Computed values

Sr2CePaP4 (space group P2/m) by HSE => theoretical min. direct gap 0.82 eV
CoSi(BO3)2 (space group R-3) by HSE => theoretical min. direct gap 5.02 eV
RbGdMnS3 (space group Cmcm) by HSE => theoretical min. direct gap 3.12 eV
NaCaNpCl6 (space group P-31c) by HSE => theoretical min. direct gap 3.96 eV